Mo3Al (space group Pm-3n), oxygen atoms inserted at random interstitial positions, defect-to-lattice-site ratio 3.1:100 by LDA on PBEsol geometries -> N(EF) 0.47 states/(eV atom)
TaN (space group P-6m2), free-standing 3.05 nm thick (10-10) film, 24 atomic layers, unlike faces with the top one Ta-terminated by PBEsol on rescaled r2SCAN geometries -> N(EF) 0.171 states/(eV atom)
TiSi2 (space group Cmcm), free-standing 0.45 nm diameter [001] nanowire, 4 atoms per repeat, as TiSi3 by DFT-r2SCAN (remark: partly reconstructed from the ideal cut; magnetic here, unlike the bulk, perhaps spuriously) -> N(EF) 0.494 states/(eV atom)
Rh (space group Fm-3m), randomly placed Cu atoms on Rh sites, 12.0 per 100 lattice sites by DFT-PBEsol -> N(EF) 1.3 states/(eV atom)
Ru (space group P6_3/mmc), Ta randomly substituted for Ru, defect-to-lattice-site ratio 3.1:100 by LDA on PBEsol geometries -> N(EF) 0.81 states/(eV atom)
amorphous Mo60Si15C25, melt-quenched by r2SCAN on PBEsol geometries (remark: some light atoms bonded to each other; a learned potential made the glass) -> electronic density of states at the Fermi energy 0.51 states/(eV atom)
Al (space group Fm-3m), Ru randomly substituted for Al, defect-to-lattice-site ratio 12.0:100 by r2SCAN on PBEsol geometries -> N(EF) 0.35 states/(eV atom)
Mo (space group Im-3m), randomly placed Cl atoms on Mo sites, 3.0 per 100 lattice sites by r2SCAN on PBEsol geometries -> N(EF) 0.55 states/(eV atom)
Ni2Al3 (space group P-3m1), unsupported (11-20) film with a thickness of 0.2 nm, made, 1 monolayer by PBEsol on rescaled r2SCAN geometries -> N(EF) 0.855 states/(eV atom)
Ti54Al36C10 in amorphous form, from a melt-quench simulation by r2SCAN on PBEsol geometries (remark: some light atoms bonded to each other; a learned potential made the glass) -> electronic density of states at the Fermi energy 0.75 states/(eV atom)
NiSi (space group Pnma), randomly placed Al atoms on Si sites, 3.1 per 100 lattice sites, or 6% of the Si sites by DFT-PBEsol -> N(EF) 0.25 states/(eV atom)
Ni2Si (space group Pnma), unsupported (100) film with a thickness of 1.23 nm, made, 30-atomic-layer slab with two Ni-terminated surfaces, each cleaved 0.63 Å above the underlying Ni layer by RPBE on rescaled r2SCAN geometries -> N(EF) 0.551 states/(eV atom)
Co (space group P6_3/mmc), freestanding [10-10]-oriented nanowire, 1.19 nm in diameter,, 46 atoms/cell by RPBE on rescaled PBEsol geometries (remark: a lower magnetic state may have been missed) -> N(EF) 0.970 states/(eV atom)
Ru50Nb50 in amorphous form, from a melt-quench simulation by LDA on PBEsol geometries (remark: a learned potential made the glass) -> electronic density of states at the Fermi energy 0.91 states/(eV atom)
Au (space group Fm-3m), unsupported (111) film with a thickness of 1.19 nm, made, 5 atomic layers thick, top surface covered by an ordered oxygen overlayer at 6.8 atoms nm⁻² by PBEsol + non-self-consistent spin-orbit coupling on rescaled r2SCAN geometries (remark: partly reconstructed from the ideal cut) -> density of states at the Fermi energy per conductor atom 0.317 states/(eV atom)
Mo3Si (space group Pm-3n), C randomly substituted for Mo, 8% of Mo sites, equivalent to 6.2 per 100 total lattice sites by LDA on PBEsol geometries (remark: many defects may have changed form on relaxing) -> N(EF) 0.52 states/(eV atom)
Ta72Al18C10 in amorphous form, from a melt-quench simulation by r2SCAN on PBEsol geometries (remark: a learned potential made the glass) -> electronic density of states at the Fermi energy 0.62 states/(eV atom)
Cu (space group Fm-3m), W randomly substituted for Cu, defect-to-lattice-site ratio 2.9:100 by DFT-PBEsol -> N(EF) 0.35 states/(eV atom)
CuAl2 (space group I4/mcm), Ge randomly substituted for Al, 9% of Al sites, equivalent to 6.2 per 100 total lattice sites by DFT-PBEsol -> N(EF) 0.31 states/(eV atom)
Mo30Si45C25 in amorphous form, from a melt-quench simulation by r2SCAN on PBEsol geometries (remark: some light atoms bonded to each other; a learned potential made the glass) -> electronic density of states at the Fermi energy 0.35 states/(eV atom)
Ir48Ta12N40 in amorphous form, from a melt-quench simulation by r2SCAN on PBEsol geometries (remark: some light atoms bonded to each other; its elements have begun to separate, so it may depend on the cell's size; not fully relaxed; a learned potential made the glass) -> electronic density of states at the Fermi energy 0.51 states/(eV atom)
Al3Zr (space group I4/mmm), free-standing 1.22 nm thick (101) film, D023 structure, 25 atomic layers, both faces Al-terminated and cut 0.49 Å above the next Al layer by PBEsol on rescaled r2SCAN geometries -> N(EF) 0.677 states/(eV atom)
VSi2 (space group P6_222), unsupported (0001) film with a thickness of 2.32 nm, made, 11-layer slab by DFT-r2SCAN (remark: magnetic here, unlike the bulk, perhaps spuriously) -> N(EF) 0.419 states/(eV atom)
Ni (space group Fm-3m), unsupported (100) film with a thickness of 0.52 nm, made, 3-layer slab by r2SCAN on rescaled PBEsol geometries -> N(EF) 1.32 states/(eV atom)